DFT results

Compound & Case & Functional & Remark & Binding energy per atom against isolated adatoms (positive if bound) [eV] & Binding energy per atom against free atoms (positive if bound) [eV] & Energy to split into adsorbed clusters of 2 and 2 atoms [eV] \\
\hline
4-atom manganese cluster supported on bare β-Si$_{3}$N$_{4}$(0001) & lowest total energy among the structures sampled, no cluster-surface reaction & HSE06+D3(BJ)//r²SCAN+rVV10 & the same calculation in r2SCAN+rVV10 missed its lab check; its magnetic state differs between methods; the surface is metastable, as it has a lower form; the flat form isn't level & -0.51 & 3.64 & 0.44 \\